Within r2SCAN meta-GGA, an O atom (bonded to 2 In and 2 Zn; 2.74 Å from the defect) at an O vacancy (charge 0; the missing O was bonded to 2 Ga and 3 Zn; nearest metals Zn at 1.7 Å, Ga at 1.7 Å, Ga at 2.3 Å, Zn at 2.4 Å and Zn at 2.5 Å) in InGaZnO₄ in a low-density amorphous state at 5.53 g/cm³ (remark: not checked against measurements; a learned potential made the glass; with the core hole its sign may differ) is found to have an O 1s XPS binding energy shift (initial-state approximation) referenced to the mean of all O sites in the defect-free film of 0.50 eV and a change in the atom's initial-state O 1s binding energy on introducing the defect of 0.32 eV.